First-principles data

| Formula | Space group | Case | Functional | Remark | Result |
|---|---|---|---|---|---|
| Zn substituting for one Mo atom at a depth of 1.7 Å in Si-terminated hexagonal MoSi2(10-11) | - | Zn relaxes off the site | rev-vdW-DF2 | this method missed its lab check on pure metals | substitution energy E_sub (Zn on the Mo site, elemental solid reference states) 1.82 eV; segregation energy ΔE_seg referenced to a like site 4.6 Å beneath the surface (negative values favour this site) -1.51 eV |
| Ta vacancy in a stack of amorphous HfO2 between TaN(001) electrodes | - | in the electrode's outer plane at interface 1, at a site bonded to 5 N + 1 O, 8.0×10¹³ per cm² | DFT (r2SCAN) | one site in one model; not checked against measurements | formation energy at the electrode's Fermi level (against bcc Ta) 0.32 eV |
| reaction Cu(cyclo[CCHCHCHCH])* → Cu* + cyclo[CCHCHCHCH]* on Al-terminated θ-CuAl2(001) | - | - | harmonic transition-state theory on rev-vdW-DF2 | this method missed its lab check on barriers; the saddle has no imaginary mode on a rigid slab; the surface itself rearranges | decadic logarithm of the forward rate coefficient in s⁻¹ at 200 °C 10.6; decadic logarithm of the forward rate coefficient in s⁻¹ at 300 °C 10.9; decadic logarithm of the forward rate coefficient in s⁻¹ at 400 °C 11.2 |
| reaction H2* + Cl* → HCl* + H* on β-Mo2N(001) | - | - | non-spin-polarized r²SCAN+rVV10//rev-vdW-DF2 in VASP | the same calculation in rev-vdW-DF2 missed its lab check; these minima needn't be the lowest | ETS − E_min, with min the local minimum just before the transition state 1.877 eV; reverse barrier from the local minimum just after the transition state 0.030 eV |
| amorphous oxide with a metal composition of In:Ga:Zn = 2:1:1 | - | O atom (bonded to 2 In and 1 Zn; 3.93 Å from the defect) at interstitial H (charge -1; as a hydroxyl; nearest metals In at 2.6 Å, In at 2.6 Å, Ga at 2.6 Å, In at 3.0 Å and In at 3.1 Å) | DFT (r2SCAN) | not checked against measurements; a learned potential made the glass; it may ionize in a larger cell; metals trap two of the electrons, and in HSE06 such forms are almost never as stable as charge +1; includes a lasting rearrangement of the glass; without the cell's charged background, about 0.2 eV higher per unit of positive charge; with the core hole its sign may differ | O 1s binding energy shift in the initial-state approximation, relative to the O mean in the pristine film -0.17 eV; defect-induced initial-state shift in the O 1s binding energy of the same atom -0.21 eV |
| a single Rh adatom on bare TiN(100) | - | - | RPBE | the same calculation in r2SCAN+rVV10 missed its lab check on barriers; the program warned about an electronic state | adatom migration barrier for hopping in the most favorable direction 0.447 eV |
| gaseous BFCl2⁻ | - | doublet, anion of: dichlorofluoroborane | ωB97X-D3(BJ) | - | ZPVE 0.198 eV |
| cubic IrAl | Pm-3m, no. 221 | (100) slab, 17.9 Å slab, with a stepped cut in a cell of 4.23 × 4.23 Å | DFT (r2SCAN) | - | E_vac − EF 4.17 eV |
| Si (silicon) | - | Ag_Si, charge +1 | hybrid DFT (HSE06) | rough, as its electronic state depends on the k-points; rough, as an atom is too loosely held to be harmonic; the force constants are rough | spring constant along the Ag–Si axis for each of the 4 nearest Si atoms 3.9 eV/Å² |
| gas-phase dissociative electron attachment e⁻ + CoCl2(NMe3) → CoCl(NMe3) + Cl⁻ | - | - | ωB97M-V//ωB97X-D3(BJ) | not checked against measurements | thermochemical threshold at 0 K 0.19 eV |
| unsupported ultrathin film of alpha-phase Ga2O3 (corundum, R-3c) consisting of 7 cation layers parallel to (11-20) | - | indexed on a 5.0 × 5.0 × 13.4 Å cell, bare | r²SCAN+rVV10 | not checked against measurements | specific surface energy (mean of both faces) 1.91 J/m2; energy relative to the bulk β (C2/m) phase 328.0 meV per cation; energy of the crystal that it was cut from relative to the bulk β (C2/m) phase -1.3 meV per cation; absolute vacuum-level difference between the two surfaces 0.00 eV |
| 3C-SiC | F-43m | Hf on C's site, charge +2, Hf relaxed off the site, like an interstitial beside a vacancy, no free-carrier scattering, 1e20 defects/cm³ | r²SCAN + T-matrix and Boltzmann transport | this method missed its lab check on dopants that give free carriers; the defect's scattering is probably a little low; may not be converged in the phonon mesh | κ_lat at 300 K with the defect modeled as a pure force-constant perturbation 199 W/mK |